DFT results

crystal  system  theory  remark  share of the conduction band edge on C [%]  spin splitting of the conduction band edge (minority minus majority) [eV]
AlSb (F-43m) with C on 3.12% of the Al sites (5.4×10²⁰ cm⁻³)  periodic array of neutral dopants, at the undoped r2SCAN+rVV10 lattice, no spin-orbit coupling  TASK on r2SCAN geometries  not checked against measurements  8.2  0.076